We ran r2SCAN+rVV10 on rev-vdW-DF2 geometries on an ordered monolayer of the amine C8H19N (R-NH2 → RNH2*, R = octyl) on bare Ir(111) (4.49 molecules per nm², 2 per cell) (remark: not checked against measurements; a thicker slab probably binds a little more strongly) and found that its SAM formation energy per molecule vs the unfunctionalized surface and gas-phase precursor (negative if exothermic) is -1.75 eV.
When the gas-phase protolysis Pt(CH3)CpF2 + HF → PtCpF3 + CH4 is calculated with CCSD(T)//ωB97X-D3(BJ) (remark: the same calculation in ωB97M-V missed its lab check on transition metals' reaction enthalpies), the enthalpy change of the reaction at 298 K is 73.0 kJ mol⁻¹.